Al$_{6}$MoHf [P4/mmm] by DFT-r2SCAN → formation energy per atom -0.38 eV/atom
Mg5Zr [C2/m] by DFT-r2SCAN → width of the hyperbolic region 0.00 eV, average interband ε₂ between 800 and 2500 nm 48
Ti6Pd5Pt [Immm] by DFT-r2SCAN → shear elastic modulus 67.9 GPa, Young's modulus E 180 GPa, Poisson's ratio 0.33, ρ 9.10 g cm⁻³, incompressibility K 171 GPa, A$_{U}$ 1.0
K$_{3}$RbCs$_{2}$H$_{6}$ [C2/m] by DFT-HSE06 → theoretical energy band gap 3.65 eV